First-principles data

| Crystal | Space group | System | Functional | Result |
|---|---|---|---|---|
| RbSbAsF$_{7}$ | P1 | - | r²SCAN+D3 | computed min. direct gap 5.08 eV |
| BaZn5P4 | R3m | - | DFT-HSE06 | computed min. direct gap 0.66 eV |
| Sr$_{2}$SiO$_{4}$ | C2/m | - | DFT-PBE | computed min. direct gap 4.48 eV |
| K$_{2}$CuVSe$_{4}$ | Fddd | - | DFT-HSE06 | computed min. direct gap 2.10 eV |
| Y$_{2}$SiIBr | P3m1 | - | DFT-HSE06 | computed min. direct gap 0.87 eV |
| Ca2MgSb2 | Cmc21 | no spin | DFT-r2SCAN | computed min. direct gap 1.24 eV |
| K$_{8}$Cu$_{3}$O$_{8}$ | P$\bar{1}$ | - | DFT-r2SCAN | computed min. direct gap 0.70 eV |
| NaFeF$_{4}$ | I4$_{1}$/a | - | r²SCAN+U | computed min. direct gap 4.34 eV |
| SrSO$_{4}$ | F$\bar{4}$3m | - | DFT-HSE06 | computed min. direct gap 5.55 eV |
| Y$_{2}$ScRhSe$_{6}$ | P2$_{1}$/c | - | DFT-HSE06 | computed min. direct gap 1.11 eV |
| Na$_{2}$Pd$_{3}$S$_{4}$ | Immm | - | DFT-HSE06 | computed min. direct gap 1.44 eV |
| Ra$_{2}$ScNbO$_{6}$ | I4/mmm | - | DFT-HSE06 | computed min. direct gap 4.20 eV |
| Na2Ga2O(BO3)2 | Ama2 | - | DFT-HSE06 | computed min. direct gap 5.82 eV; theoretical density 3.36 g cm⁻³; formation energy ΔE$_{cp}$ relative to the most competing phases 14 meV/atom |
| rhombohedral AuCrS2 | R-3m, #166 | - | DFT-r2SCAN | computed min. direct gap 1.83 eV |
| HgCd$_{2}$I$_{6}$ | I$\bar{4}$2m | - | DFT-r2SCAN | computed min. direct gap 2.57 eV |
| Cu2PdF6 | P21/c | - | DFT-HSE06 | computed min. direct gap 3.36 eV |